monoclinic ThLi₂GeSe₃S [Pm] / TASK / conduction-band effective mass: 0.92 mₑ
rhombohedral SnSrAuAgCl₆ [R3] / TASK / conduction-band effective mass: 0.99 mₑ
tetragonal AlMgSr₂ [P4mm] / hybrid DFT (HSE06) / calculated band gap: 0.00 eV
GeSiO4 [Cmmm], -1% biaxial strain in the (001) plane / DFT-PBEsol / V/N: 8.5 Å³ per atom
orthorhombic AlSc₂LaN₄ [Pmmm], keeping the YSc₂AlN₄ lattice / DFT (r2SCAN) / min. optical phonon freq. at Γ (imag. as negative): -471.4 cm-1
orthorhombic WNbSi [Pnma] / hybrid DFT (HSE06) / DOS within ~0.4 eV of E_F: 0.479 states/eV per atom / modulus of rigidity (Hill average): 115.1 GPa / Young's modulus (Voigt–Reuss–Hill average): 298.8 GPa / Voigt-Reuss-Hill Poisson ratio ν_VRH: 0.298 / longitudinal wave velocity of the polycrystalline aggregate: 6.041 km s⁻¹ / S-wave velocity of the polycrystalline material: 3.240 km s⁻¹
monoclinic Mg₂Ba₂TeSe₃ [Pm] / hybrid DFT (HSE06) / calculated band gap: 2.45 eV
rhombohedral Zn₂KBSe₃Cl₂ [R32] / DD-RSH-CAM / calculated min. direct gap: 4.457 eV
trigonal Cd₂MgAs₂ [P3̄m1] / AM05 / calculated band gap: 0.00 eV
L12 FePt3 [Pm-3m], +3% uniaxial strain along [110] / hybrid DFT (HSE06) (remark: not the ground state) / DOS within ~0.2 eV of E_F: 0.350 states/eV per atom / spin polarization near the Fermi level: -17.86 % / maximum local spin moment: 3.853 μ_B / strain-induced change in total energy: 10.76 meV per atom / σ_uniaxial (tensile > 0): 7.019 GPa; vs observed: unstrained FePt3 (Cu3Au type, Pm-3m): ordered moment = 3.3 μB (for Fe, 0 K, saturation moment)
tetragonal PdLaAs [I4₁md] / hybrid DFT (HSE06) (remark: without LO-TO splitting) / highest phonon wavenumber at q = 0 (without LO–TO splitting): 232 cm-1
CaTlO6Br [P312], on the lattice of CaTlO6I / r²SCAN+D3(BJ)-ATM (remark: doubtful) / average ε_∞: 4.170 / n_∞ (orientational average): 2.042
cubic W₂NbTa [Fm3̄m] / DFT-PBEsol / Debye temperature Θ_D from the average sound velocity: 305.7 K
tetragonal Cu₄TeSe₅ [I4/m] / TM / DOS within ~0.2 eV of E_F: 0.493 states/eV per atom
rhombohedral Th₃As₄ [R3̄m] / PET-OMat-S (machine-learned potential) / K_0: 69 GPa
orthorhombic InZn₂NO₂ [Cmc2₁] / DFT-PBEsol / K_0: 136 GPa